1. rutile SnO2, substitutional Ti on the Sn site (TiSn), charge +1, spin 1/2, about C2v symmetry, nucleus: Sn with 6 O at 2.06 to 2.09 Å, 3.73 Å from the atom with the most spin, mean of 2 alike: r2SCAN on HSE06 geometries (remark: the isotropic part lacks core polarization) isotropic ¹¹⁹Sn hyperfine coupling constant A_iso 25.9 MHz, axial component b of the tin-119 hyperfine tensor (A∥ = A_iso + 2b) -0.39 MHz